Simulation summary

With OFR2, we obtain for Bi substituting for Mg in MgO2 (Pa-3) (1 in 16) a net spin moment of the cell of 0.999 μB and a largest spin moment on one atom of 0.401 μB.
With MS-B86bl, we obtain for Zn substituting for Mn in HMnOCl (Cmc21) (1 in 8) a net spin moment of the cell of 5 μB and a largest spin moment on one atom of 4.555 μB.
Calculations on an Ag dopant on a Mn site (Ag_Mn) in Hf1 Mg1 Mn1 Se4 (Imma, no. 74) (1 in 4) with r²SCAN (remark: doubtful: the moment doesn't fit the electron count, so bands are partly filled on this k-mesh) yield a net spin moment of the cell of 5.181 μB and a largest spin moment on one atom of 4.477 μB.
Calculations on neutral antisite Al on the Cr sublattice (Al_Cr) (site 2 of 2) in Al1 Cr2 S6 Sc1 (R3, no. 146) (30-atom cell) with LDA yield a net spin moment of the cell of 15 μB and a largest spin moment on one atom of 2.664 μB.